Calculated properties

At the DFT-r2SCAN level, a neutral Bi vacancy defect in hexagonal Bi2 Ga1 Hf6 (P-62m, #189) (supercell size: 27 atoms) shows an average DOS within approximately ±0.4 eV of the Fermi level of 0.563 states/eV per atom. According to SOGGA, a K-for-La substitution in hexagonal Au1 La1 Si1 (P-6m2, #187) (substitution level 1/8) has an average DOS within approximately ±0.4 eV of the Fermi level of 0.659 states/eV per atom. According to LAK, tetragonal Ag3 Cu4 (I4mm, #107) has an average DOS within approximately ±0.4 eV of the Fermi level of 0.275 states/eV per atom. At the rVV10 level, orthorhombic Ag1 As1 Cu2 Se4 (Fmm2, #42) shows an average DOS within approximately ±0.4 eV of the Fermi level of 0.443 states/eV per atom. According to WC, a substitutional Sn impurity in body-centered cubic gold (substitution level 1/54) has an average DOS within approximately ±0.4 eV of the Fermi level of 0.316 states/eV per atom. At the DFT-r2SCAN level, an Y-for-Ti substitution in corundum-type titanium sesquioxide (R-3c, #167) (substitution level 1/16) shows an average DOS within approximately ±0.4 eV of the Fermi level of 0.464 states/eV per atom. According to DFT-PBEsol, tetragonal Co2 Cu1 Ru1 (P4/mmm, #123) has an average DOS within approximately ±0.4 eV of the Fermi level of 1.216 states/eV per atom, a spin polarisation near the Fermi level of -29.83 % and a maximum local spin moment of 1.691 μ_B. According to DFT-r2SCAN, a neutral Te-on-Au antisite in tetragonal Au1 Co2 Te4 (I41/amd, #141) (supercell size: 28 atoms) has an average DOS within approximately ±0.4 eV of the Fermi level of 0.354 states/eV per atom.